{"compound": "tetragonal Sr2PdAuN", "space_group": "P4/mmm, no. 123", "method": "r2SCAN", "imaginary part of the dielectric constant due to interband transitions at 3 eV": 11, "imaginary part of the dielectric constant due to interband transitions at 5 eV": 4.0}